First-principles data

Q: What does RPA@r2SCAN on r2SCAN+rVV10 geometries give for o-ZrO2 (Pca2₁, polar) (in-plane lattice fixed to the polar phase's (001) plane at +3% biaxial strain, most stable orientation of this phase) (remark: not checked against measurements)?
A: The energy difference from the polar Pca2_1 film, E − E_film(Pca2_1) is -25.2 meV per formula unit.

Q: What does r2SCAN+rVV10 give for gadolinium-doped tetragonal ZrO2 (space group P42/nmc) with Gd on 6.25% of its cation sites and compensating vacancies on 1.56% of its O sites (in-plane cell vectors of the polar phase's (001) plane scaled by -1% biaxial strain, own orientation of lowest energy, one special quasi-random Zr30Gd2O63 cell) (remark: this method missed its lab check)?
A: The energy difference from the polar Pca2_1 film, E − E_film(Pca2_1) is -3.5 meV per formula unit.

Task: estimate the r²SCAN result for the P21/c monoclinic phase of Hf0.5Zr0.5O2 with La dopants at 6.25% of cation sites and charge-neutralizing O vacancies at 1.56% of sites (in-plane cell vectors of the polar phase's (001) plane scaled by +1% biaxial strain, own orientation of lowest energy, one special quasi-random Hf15Zr15La2O63 cell) (remark: not checked against measurements).
Answer: energy difference from the polar Pca2_1 film, E − E_film(Pca2_1) -22.9 meV per formula unit

Q: What does HSE06 on r2SCAN+rVV10 geometries give for Hf0.5Zr0.5O2 in the antipolar Pbca structure with a cation-site Ti doping level of 6.25% (in-plane cell vectors of the polar phase's (001) plane scaled by -3% biaxial strain, own orientation of lowest energy, one special quasi-random Hf15Zr15Ti2O64 cell) (remark: not checked against measurements)?
A: The energy difference from the polar Pca2_1 film, E − E_film(Pca2_1) is -82.3 meV per formula unit.

Task: estimate the r2SCAN+rVV10 result for tetragonal P42/nmc HfO2 (in-plane lattice fixed to the polar phase's (011) plane at -3% biaxial strain, most stable orientation of this phase) (remark: this method missed its lab check; the tetragonal cell is distorted, and is tetragonal only on average).
Answer: energy difference from the polar Pca2_1 film, E − E_film(Pca2_1) -38.8 meV per formula unit

Q: What does r²SCAN give for the P21/c monoclinic phase of HfO2 with Ba dopants at 3.12% of cation sites and charge-neutralizing O vacancies at 1.56% of sites (in-plane cell vectors of the polar phase's (001) plane scaled by +2% biaxial strain, own orientation of lowest energy, one special quasi-random Hf31BaO63 cell) (remark: not checked against measurements)?
A: The energy difference from the polar Pca2_1 film, E − E_film(Pca2_1) is -70.9 meV per formula unit.

Task: estimate the GGA-PBEsol result for the P21/c monoclinic phase of Hf0.5Zr0.5O2 with Y dopants at 6.25% of cation sites and charge-neutralizing O vacancies at 1.56% of sites (in-plane cell vectors of the polar phase's (001) plane scaled by +3% biaxial strain, own orientation of lowest energy, one special quasi-random Hf15Zr15Y2O63 cell) (remark: not checked against measurements).
Answer: energy difference from the polar Pca2_1 film, E − E_film(Pca2_1) -109.0 meV per formula unit

Q: What does HSE06 on r2SCAN+rVV10 geometries give for Mg-doped polar orthorhombic Hf0.5Zr0.5O2 (Pca2₁) with Mg on 3.12% of cation sites and charge-compensating vacancies on 1.56% of O sites (in-plane cell vectors of the polar phase's (111) plane scaled by +3% biaxial strain, own orientation of lowest energy, one special quasi-random Zr16Hf15MgO63 cell) (remark: not checked against measurements)?
A: The energy difference from the polar Pca2_1 film, E − E_film(Pca2_1) is 0.0 meV per formula unit.

Task: estimate the GGA-PBEsol result for aluminum-doped tetragonal ZrO2 (space group P42/nmc) with Al on 6.25% of its cation sites and compensating vacancies on 1.56% of its O sites (in-plane cell vectors of the polar phase's (111) plane scaled by -1% biaxial strain, own orientation of lowest energy, one special quasi-random Zr30Al2O63 cell) (remark: the same calculation in r2SCAN+rVV10 missed its lab check; the polar phase is strongly distorted).
Answer: energy difference from the polar Pca2_1 film, E − E_film(Pca2_1) -8.6 meV per formula unit

Q: What does r²SCAN give for Ga-doped polar orthorhombic Hf0.5Zr0.5O2 (Pca2₁) with Ga on 6.25% of cation sites and charge-compensating vacancies on 1.56% of O sites (in-plane cell vectors of the polar phase's (001) plane scaled by +2% biaxial strain, own orientation of lowest energy, one special quasi-random Hf15Zr15Ga2O63 cell) (remark: not checked against measurements)?
A: The energy difference from the polar Pca2_1 film, E − E_film(Pca2_1) is -12.8 meV per formula unit.

Task: estimate the GGA-PBEsol result for Ca-doped antipolar orthorhombic Pbca Hf0.5Zr0.5O2 with 3.12% Ca on the cation sites and 1.56% charge-compensating O vacancies on the O sites (in-plane cell vectors of the polar phase's (001) plane scaled by 0% biaxial strain, own orientation of lowest energy, one special quasi-random Zr16Hf15CaO63 cell) (remark: not checked against measurements).
Answer: energy difference from the polar Pca2_1 film, E − E_film(Pca2_1) -10.7 meV per formula unit

Q: What does GGA-PBEsol give for tetragonal (P42/nmc) ZrO2 with Mg on 3.12% of the cation sites and compensating vacancies on 1.56% of the O sites (clamped to the polar phase's (111) plane at 0% biaxial strain, in its own lowest orientation, one quasi-random Zr31MgO63 cell) (remark: the same calculation in r2SCAN+rVV10 missed its lab check)?
A: The energy difference from the polar Pca2_1 film, E − E_film(Pca2_1) is 16.0 meV per formula unit.